At the DFT-r2SCAN level, Mo5NbTi2 (I4/mmm, tetragonal) shows a minimum Mo–Mo interatomic distance of 2.74 Å, a NN Nb–Mo separation of 2.74 Å and a NN Ti–Mo separation of 2.74 Å.
According to DFT-r2SCAN, AuCNb3 (Cmcm, orthorhombic) has a NN Nb–C separation of 2.16 Å and a NN Nb–Au separation of 2.82 Å.
At the DFT-r2SCAN level, AuS4Ta2 (Imm2, orthorhombic) shows a NN Au–S separation of 2.29 Å and a NN Ta–S separation of 2.46 Å.
According to DFT-r2SCAN, C2PTa3 (P6_3/mmc, hexagonal) has a NN Ta–C separation of 2.23 Å and a NN Ta–P separation of 2.53 Å.
According to DFT-r2SCAN, CaZnGe (Pnma) has a NN Zn–Ge separation of 2.57 Å and a NN Ca–Zn separation of 3.03 Å.
At the r²SCAN+rVV10 level, C10H15N3O2 (P2/c) shows a NN H–N separation of 1.01 Å, a NN C–H separation of 1.08 Å, a NN O–N separation of 1.25 Å and a NN C–N separation of 1.35 Å.
At the DFT-r2SCAN level, CrPtTa6 (I4/mmm, tetragonal) shows a NN Ta–Cr separation of 2.77 Å, a NN Ta–Pt separation of 2.77 Å and a minimum Ta–Ta interatomic distance of 2.81 Å.
At the DFT-r2SCAN level, Pt2VZn (P4/mmm, tetragonal) shows a NN Pt–Zn separation of 2.69 Å and a NN V–Pt separation of 2.70 Å.
According to DFT-r2SCAN, CoFeZr6 (Amm2, orthorhombic) has a NN Zr–Co separation of 2.60 Å and a NN Zr–Fe separation of 2.61 Å.
According to r²SCAN+U, BiCo4Cu3O12 (Im-3, cubic) has a NN Cu–O separation of 1.85 Å, a NN Co–O separation of 1.91 Å and a NN Bi–O separation of 2.54 Å.
At the DFT-r2SCAN level, Ni14IrSn (Amm2) shows a minimum Ni–Ni interatomic distance of 2.43 Å, a NN Ni–Ir separation of 2.53 Å and a NN Ni–Sn separation of 2.53 Å.
According to DFT-r2SCAN, Al20ErV2 (Fd-3m, cubic) has a NN V–Al separation of 2.55 Å, a minimum Al–Al interatomic distance of 2.68 Å and a NN Er–Al separation of 3.11 Å.